Simulation summary

With r2SCAN, we obtain for Ti2LiN3 [Cmcm] a crystallographic density Dx of 3.60 g/cm3, an energy relative to the most stable decomposition products of 43 meV/atom and a cohesive energy per atom of 5.79 eV per atom.
Calculations on TaBiO4 [C2/c] with r2SCAN+rVV10 yield a crystallographic density Dx of 9.17 g/cm3 and a cohesive energy per atom of 6.18 eV per atom. As measured, TaBiO4 (phase not stated) has a density of 9.149 g/cm³ (from XRD lattice parameters).
With r2SCAN, we obtain for Cu4Ru2Y9 [P-1] a crystallographic density Dx of 5.86 g/cm3, an energy relative to the most stable decomposition products of 42 meV/atom, a cohesive energy per atom of 4.59 eV per atom and a D(EF) of 0.95 per eV per atom.
Calculations on NbHg2F6 [C2/m] (spin-unpolarized) with vdW-DF3-opt2 yield a crystallographic density Dx of 6.57 g/cm3 and a D(EF) of 0.049 per eV per atom.
With PBEsol, we obtain for TiMgHo2O6 [P2_1/m] a crystallographic density Dx of 7.48 g/cm3.
Calculations on Zn2NF [Pmc2_1] with r2SCAN yield a crystallographic density Dx of 4.99 g/cm3 and a cohesive energy per atom of 3.16 eV per atom.
With r2SCAN+rVV10, we obtain for Bi2RhBa6 [P-62m] a crystallographic density Dx of 6.29 g/cm3, an energy relative to the most stable decomposition products of 85 meV/atom, a cohesive energy per atom of 3.39 eV per atom and a D(EF) of 0.87 per eV per atom.
Calculations on Sn2KAs2 [C2/m] with r2SCAN yield a crystallographic density Dx of 4.95 g/cm3, a cohesive energy per atom of 2.98 eV per atom and a D(EF) of 0.325 per eV per atom.
Calculations on Au5Ga4Sb3 [R-3m] with r2SCAN+rVV10 yield a crystallographic density Dx of 10.65 g/cm3, a cohesive energy per atom of 3.38 eV per atom and a D(EF) of 0.345 per eV per atom.
With r2SCAN, we obtain for skutterudite Pt4SrGe12 a crystallographic density Dx of 8.83 g/cm3, an energy relative to the most stable decomposition products of 21 meV/atom, a cohesive energy per atom of 4.53 eV per atom and a D(EF) of 0.49 per eV per atom.
Calculations on Sc2SbO2 [I4/mmm] with r2SCAN+rVV10 yield a crystallographic density Dx of 4.95 g/cm3, an energy relative to the most stable decomposition products of 55 meV/atom, a cohesive energy per atom of 6.24 eV per atom and a D(EF) of 0.11 per eV per atom.
With r2SCAN+rVV10, we obtain for antiperovskite AuRb3O a crystallographic density Dx of 4.82 g/cm3, an energy relative to the most stable decomposition products of 35 meV/atom and a cohesive energy per atom of 2.57 eV per atom.
With r2SCAN, we obtain for NbSrO2N [I4cm] a crystallographic density Dx of 5.60 g/cm3, an energy relative to the most stable decomposition products of 17 meV/atom and a cohesive energy per atom of 6.26 eV per atom.
With r2SCAN, we obtain for KGeAs [P63mc] a crystallographic density Dx of 3.79 g/cm3, an energy relative to the most stable decomposition products of 34 meV/atom and a cohesive energy per atom of 2.93 eV per atom.
Calculations on YTe [P63/mmc] with r2SCAN+rVV10 yield a crystallographic density Dx of 6.13 g/cm3, a cohesive energy per atom of 4.98 eV per atom and a D(EF) of 0.629 per eV per atom.
With r2SCAN, we obtain for Hg2InSe3I [P21] a crystallographic density Dx of 6.59 g/cm3, an energy relative to the most stable decomposition products of 24 meV/atom and a cohesive energy per atom of 2.18 eV per atom.
Calculations on beta-PbO2 [P4_2/mnm] with rev-vdW-DF2 yield a crystallographic density Dx of 9.09 g/cm3, an energy relative to the most stable decomposition products of -12 meV/atom and a D(EF) of 0.09 per eV per atom. In experiments on PbO2 (P42/mnm), the density is 9.6 g/cm³ (plattnerite).
With r2SCAN, we obtain for MnHfN2 [I41/amd] a crystallographic density Dx of 9.64 g/cm3, a cohesive energy per atom of 6.12 eV per atom and a D(EF) of 0.166 per eV per atom.
With r2SCAN+rVV10, we obtain for SnAsBr [P3m1] a crystallographic density Dx of 4.77 g/cm3, an energy relative to the most stable decomposition products of 105 meV/atom and a cohesive energy per atom of 3.02 eV per atom.
With r2SCAN, we obtain for CsTaB2O6 [R-3m] a crystallographic density Dx of 5.01 g/cm3 and a cohesive energy per atom of 6.58 eV per atom.
Calculations on α-TbB3O6 with r2SCAN+rVV10 yield a crystallographic density Dx of 5.02 g/cm3 and an energy relative to the most stable decomposition products of 25 meV/atom.
With r2SCAN, we obtain for IrF3 [R-3c] a crystallographic density Dx of 8.52 g/cm3 and an energy relative to the most stable decomposition products of -54 meV/atom.
With r2SCAN, we obtain for ZnCaSi [P6_3/mmc] a crystallographic density Dx of 3.51 g/cm3, an energy relative to the most stable decomposition products of -73 meV/atom, a cohesive energy per atom of 3.27 eV per atom and a D(EF) of 0.14 per eV per atom.
Calculations on K2NaLuCl6 [Fm-3m] with r2SCAN+rVV10 yield a crystallographic density Dx of 2.90 g/cm3, an energy relative to the most stable decomposition products of 38 meV/atom and a cohesive energy per atom of 3.95 eV per atom.